gamma''-NbNi3 in I4/mmm | r2SCAN + Boltzmann transport with electron-phonon scattering (remark: this method missed its lab check) | a-axis phonon-limited resistivity at 295 K 9.30 micro-ohm cm | ρ_c(295 K), phonon-limited 16.3 micro-ohm cm | phonon-limited ρ (295 K, from direction-averaged σ) 10.9 micro-ohm cm | electron mean free path at 295 K, ρλ/ρ_ph 12.2 nm